Simulation summary

formula; method; remark; result
Ti(CH3NCH2)(N(CH3)2)2Cp adsorbed on N/Ti-terminated TiN(100); RPBE//rev-vdW-DF2; the same calculation in rev-vdW-DF2 missed its lab check; formation energy w.r.t. Ti(s) + CH₄(g) + NH₃(g) + H₂(g) 13.36 eV
CH₂C(NH)NH₂ adsorbed on the Ni/Si-terminated NiSi(111) surface; rev-vdW-DF2; this method missed its lab check; formation energy relative to CH₄(g), NH₃(g) and H₂(g) 1.09 eV
Ta(HN(CH3)2)(N(CH3)2)2N adsorbed on N-terminated ε-TaN(10-11); RPBE//rev-vdW-DF2; the same calculation in rev-vdW-DF2 missed its lab check; formation energy w.r.t. Ta(s) + CH₄(g) + NH₃(g) + H₂(g) 4.12 eV
Al(CH3)3Br adsorbed on Al-terminated Al3Ti(110); rev-vdW-DF2; this method missed its lab check; formation energy w.r.t. Al(s) + HBr(g) + CH₄(g) + H₂(g) -0.15 eV